Calculated properties

trigonal Ti3Mo2CrN6 (space group P3m1, No. 156) (same cell size and shape as Hf3Mo2CrN6) was studied in r2SCAN, where its magnetic moment equals 0.2 μB/atom.

Within r2SCAN, Ag2TiCrO4 (space group Imma) is found to have a max. atomic spin moment m_s of 3.740 Bohr magnetons.

Within rev-vdW-DF2, rhombohedral HfSiC2 (space group R3m, No. 160) (+2% equibiaxial strain in (0001), other strain components zero) is found to have a strain energy per atom of 11.78 meV atom⁻¹ and an average in-plane normal stress (+ tensile, − compressive) of 6.847 GPa.

orthorhombic V2NbMoO8 (space group Cmmm, No. 65) (-2% (100) biaxial strain) was studied in PBE, where its distance from O to its farthest first-shell neighbor equals 2.015 Å and its lattice strain perpendicular to the (100) planes equals 0.684 %.

rhombohedral VNbCN (space group R3m, No. 160) was studied in PBE, where its density of states within about 0.2 eV of the Fermi energy equals 0.443 states/eV per atom and its average Fermi velocity equals 4.453 10⁵ m/s.

Within rev-vdW-DF2, rhombohedral GaBNSb (space group R3m, No. 160) is found to have a formation energy from the elements of 0.0 eV per atom.

monoclinic Ba2LaNbO6 (space group C2/m, No. 12) was studied in PBEsol, where its shortest Ba–X distance (X in the first shell) equals 2.689 Å and its distance from Ba to its farthest first-shell neighbor equals 2.810 Å.

Within MACE-MPA-0 (machine-learned potential), WVO4 (space group P-421m) (remark: doubtful: it relaxed to a cell whose proportions differ from the given one's by over 8%) is found to have a K_0 of 183 GPa.

Hf2SSe3 (space group P3m1) was studied in PBE+D3(BJ), where its mass density equals 7.367 g/cm^3, its average nearest-neighbor distance ⟨d_NN⟩ equals 2.626 Å, its cell parameter a equals 3.688 Å and its lattice parameter c equals 23.96 Å.

Within PBE, orthorhombic Ti2PdSi3 (space group C222, No. 21) (same cell size and shape as Ti2GeSi3) is found to have a density of states within about 0.4 eV of the Fermi energy of 0.745 states/eV per atom.

monoclinic HfTi2VO8 (space group Pm, No. 6) (uniaxial strain ε = +2.4% along [100]) was studied in r2SCAN, where its mean lateral strain ε_lat equals -0.826 %.

trigonal ordered Sn0.25Si1.25Ge0.5C (space group P3m1, No. 156) was studied in GFN1-xTB (tight binding), where its density of states within about 0.4 eV of the Fermi energy equals 0.091 states/eV per atom.